Simulation summary

compound & case & theory & remark & result \\
\hline
Cu(100)(c(2×2))-Cl with Cl at θ = 0.5 in hollow sites of fourfold coordination & reaction RuO4 → RuO3(Cl)* + O* (insertion of its Ru=O into the surface's bond to Cl, with what it took from the surface in brackets, in which further bonds part too), 1.01 nm² periodic slab, gas held at 10 Pa & transition-state theory on r²SCAN+rVV10 & this method missed its lab check on sticking probabilities; a higher saddle may lie on the way; other bonds change too; the saddle may be that of another motion & common logarithm of the rate coefficient for the reverse process (per second) at 250 °C -0.8 \\
bare W(110) & reaction [C4H9S]* + ZrCl4 → Cl* + [C4H9S]ZrCl3* at a full inhibitor layer of butanethiol (bound by BuSH → C4H9S* + ½ H2; 6.1 per nm²), less one molecule per cell,, 1.48 nm² cell, gas at 10 Pa & transition-state theory on r²SCAN+rVV10 & not checked against measurements; from a constrained structure, not a true saddle; the reference layer relaxed to a lower form; the top may be a constrained point on the way into the layer; with estimated vibrations & Arrhenius Ea of the reaction from the adsorbed state at 250 °C 0.94 eV; log10(A / s⁻¹) for the reaction from the adsorbed state at 250 °C 12.1; log10(k/s⁻¹) from the adsorbed state at 250 °C 3.1; common logarithm of the rate coefficient for the reverse process (per second) at 250 °C -5.6; decadic logarithm of the reaction probability per incident molecule at 250 °C -9.4 \\